Computed values

## tetragonal Ag₂CdSiSe₄ in I4̄2m, #121, Se-on-Si antisite (Se_{Si})
HSE06 hybrid DFT results
transition level above valence band (+1/0): 0.14 eV
transition level below conduction band (+1/0): 1.26 eV
transition level above valence band (0/-1): 1.29 eV
transition level below conduction band (0/-1): 0.11 eV

## trigonal Ca₃Al₃NbSi₂O₁₄ in P321, #150, Ca-site Pr (Pr_{Ca})
HSE06 hybrid DFT results
remark: further charges may be stable; 4f levels left out
transition level above valence band (+1/0): 4.63 eV
transition level below conduction band (+1/0): 0.97 eV

## monoclinic Cu₂HfTe₃ in C2/m, #12, Cu self-interstitial (Cuᵢ)
DD-RSH-CAM results
transition level above valence band (+1/0): 0.53 eV
transition level below conduction band (+1/0): 0.06 eV

## diamond cubic Si in Fd-3m, Se on Si's site next to interstitial Cl
HSE06 hybrid DFT results
transition level above valence band (+1/0): 1.08 eV
transition level below conduction band (+1/0): 0.07 eV

## YVO4 in Cmcm, Cl on O's site, site 8f at 0 0.26 0.06
r2SCAN with HSE06 band edges results
remark: further charges may be stable
transition level above valence band (+1/0): 3.38 eV
transition level below conduction band (+1/0): 1.50 eV

## Ca3Al2O6 in I4/mmm, Al vacancy
r2SCAN with HSE06 band edges results
transition level above valence band (-2/-3): 1.38 eV
transition level below conduction band (-2/-3): 2.83 eV

## wurtzite ZnTe in P63mc, Zn on Te's site
r2SCAN+rVV10 with HSE06 band edges results
transition level above valence band (+2/+1): 0.64 eV
transition level below conduction band (+2/+1): 1.71 eV
transition level above valence band (+1/0): 0.69 eV
transition level below conduction band (+1/0): 1.66 eV
transition level above valence band (0/-1): 1.26 eV
transition level below conduction band (0/-1): 1.09 eV

## orthorhombic Li₃AlF₆, Li-site Mg (Mg_{Li}), Wyck. 4a, frac. coords. 0.1 0.05 0
HSE06 hybrid DFT results
transition level above valence band (+1/-1): 9.02 eV
transition level below conduction band (+1/-1): 1.68 eV

## orthorhombic SrIn₂S₄ in Fddd, #70, Sr-on-In antisite (Sr_{In}), site multiplicity 32, Wyckoff letter h, frac. coords 0.09 0 0.95
HSE06 hybrid DFT results
remark: further charges may be stable
transition level above valence band (+3/+2): 0.38 eV
transition level below conduction band (+3/+2): 2.83 eV
transition level above valence band (+2/+1): 0.53 eV
transition level below conduction band (+2/+1): 2.69 eV
transition level above valence band (+1/-1): 0.89 eV
transition level below conduction band (+1/-1): 2.33 eV

## monoclinic HfO₂, Hf-site As (As_{Hf})
DD-RSH-CAM results
transition level above valence band (+1/-1): 2.97 eV
transition level below conduction band (+1/-1): 3.89 eV

## cubic SnTe₃O₈ in Ia3̄, #206, O-site Cl (Cl_{O}), atomic position 48e: 0.07, 0.14, 0.6
r2SCAN with HSE06 band edges results
transition level above valence band (+1/-1): 3.21 eV
transition level below conduction band (+1/-1): 1.44 eV

## rhombohedral LiTaF₆ in R3̄, #148, Ta-site Hf (Hf_{Ta})
HSE06 hybrid DFT results
remark: further charges may be stable
transition level above valence band (0/-1): 1.94 eV
transition level below conduction band (0/-1): 6.68 eV

## HfSiO4 in I41/amd, Al on Si's site
r2SCAN with HSE06 band edges results
remark: further charges may be stable
transition level above valence band (0/-1): 1.15 eV
transition level below conduction band (0/-1): 6.09 eV

## monoclinic Cu₂SiSe₃ in Cc, #9, Se-site F (F_{Se}), Wyck. 4a, frac. coords. 0.38 0.42 0.12
HSE06 hybrid DFT results
transition level above valence band (+1/-1): 0.95 eV
transition level below conduction band (+1/-1): 0.45 eV

## triclinic SrZr(PO₄)₂ in P1̄, #2, Sr-on-Zr antisite (Sr_{Zr})
HSE06 hybrid DFT results
remark: further charges may be stable
transition level above valence band (-1/-2): 1.34 eV
transition level below conduction band (-1/-2): 4.75 eV

## tetragonal Sr₃O(CO₄) in I4/mcm, #140, O vacancy defect (Vac_{O}), Wyckoff 16l, x/a = 0.12, y/b = 0.62, z/c = 0.33
r2SCAN with HSE06 band edges results
remark: further charges may be stable
transition level above valence band (+2/0): 3.28 eV
transition level below conduction band (+2/0): 3.30 eV
transition level above valence band (0/-1): 5.77 eV
transition level below conduction band (0/-1): 0.81 eV